We ran GGA-PBEsol on Rh-site Co impurity at the edge dislocation (b = 1/2⟨110⟩) in Rh (Fm-3m) (Burgers vector 1/2⟨110⟩, line along ⟨112⟩, glide plane (111), one defect per 9.3 Å of line) and found that its distance from Co to its nearest atom (in the bulk) is 2.65 Å, its Löwdin charge of Co (in the bulk) is 0.45 e and its Hirshfeld moment of Co (in the bulk) is 1.57 μB.

We ran GGA-PBEsol on Ir-site Co impurity at the edge dislocation (b = 1/2⟨110⟩) in Ir (Fm-3m) (Burgers vector 1/2⟨110⟩, line along ⟨112⟩, glide plane (111), one defect per 9.4 Å of line) and found that its distance from Co to its nearest atom (at the core) is 2.5 Å, its Löwdin charge of Co (at the core) is 0.34 e, its Hirshfeld moment of Co (at the core) is 0.80 μB, its distance of its best site from the core's centre is 2.6 Å and its excess Voronoi volume of its best site in the clean core is -1.9 %.

When cobalt replacing aluminum at the 60-degree (1/2)⟨110⟩ dislocation in Al (Fm-3m) (Burgers vector 1/2⟨110⟩, line along ⟨110⟩, glide plane (111), one defect per 8.5 Å of line) is calculated with GGA-PBEsol, the distance from Co to its nearest atom (in the bulk) is 2.73 Å and the Löwdin charge of Co (in the bulk) is 0.52 e.

We ran r²SCAN on an excess Co atom dissolved in methylated organosilicate (SiCOH), one –CH3 per Si (charge +2, mean over cells' lowest sites) (remark: this method missed its lab check; the glass is a bond-switching model) and found that its distance from Co to its nearest atom is 2.01 Å.